DFT results

[HSE] Ni_Se defect in a free-standing 2H-WSe2 monolayer (remark: such values missed their lab check): E(0/+) - E_VBM = 0.25 eV, E_CBM - E(0/+) = 1.83 eV, ε(+1/0) − E_vac = -5.22 eV, E(-/0) - E_VBM = 1.72 eV, E_CBM - E(-/0) = 0.36 eV, ε(0/-1) − E_vac = -3.76 eV
[HSE] monoclinic HfO2, Na_{Hf}, spin magnetic moments of 0 and 1 μB in charge states -1 and -2, respectively (remark: one charge is never the lowest (negative U)): E(2-/-) - E_VBM = 1.69 eV, E_CBM - E(2-/-) = 4.03 eV
[r²SCAN] 4H-SiC in P63mc, Pd on Si's site, on the hexagonal site of Si, net spin 2 μB at charge 0 and 3 μB at charge -1 (remark: this method missed its lab check): E(-/0) - E_VBM = 1.22 eV, E_CBM - E(-/0) = 1.39 eV
[r²SCAN] beta-Si3N4, Si_{N}–Vac_{N} pair, 3-fold Si-coordinated N site (mean distance 1.73 Å) and 3-fold Si-coordinated N site (mean distance 1.74 Å), total magnetic moment 0 μB for q = +2 and 1 μB for q = +1, metastable configuration for q = +2 (remark: this method missed its lab check): E(+/2+) - E_VBM = 0.82 eV, E_CBM - E(+/2+) = 4.17 eV